{"compound": "amorphous SiO2 with 4.1 OH per nm²", "system": "HfCl4 adsorbed on a full inhibitor layer of 2,2,6,6-tetramethyl-3,5-heptanedione (enol) (bound by Hthd + OH* → C11H19O2* + H2O; 1.4 per nm²), less one molecule per cell,, 1.45 nm² cell, gas at 10 Pa", "method": "transition-state theory on r²SCAN+rVV10", "remark": "not checked against measurements; one patch of a glass that a learned potential made; the slab has a lower form; with estimated vibrations", "log10(θ) at adsorption-desorption equilibrium for the intact molecule, 250 °C, reactions ignored": -0.1}
{"compound": "β-Si₃N₄(0001) with 6.0 OH/nm² and 6.0 NH/nm²", "system": "tricarbonyl(trimethylenemethane)ruthenium adsorbed, at a gas pressure of 10 Pa, in a 1.50 nm² simulation cell", "method": "transition-state theory on r²SCAN+rVV10", "remark": "not checked against measurements; the slab has a lower form", "log10(θ) at adsorption-desorption equilibrium for the intact molecule, 250 °C, reactions ignored": -7.8}
{"compound": "clean ruthenium (0001) surface", "system": "RuO4 adsorbed on a full inhibitor layer of bis(dimethylamino)dimethylsilane (bound by SiMe2(NMe2)2 → SiC6H17N2* + ½ H2; 1.9 per nm²), less one molecule per cell,, at a gas pressure of 10 Pa, in a 1.57 nm² simulation cell", "method": "transition-state theory on r²SCAN+rVV10", "remark": "not checked against measurements; with estimated vibrations", "log10(θ) at adsorption-desorption equilibrium for the intact molecule, 250 °C, reactions ignored": 0.0}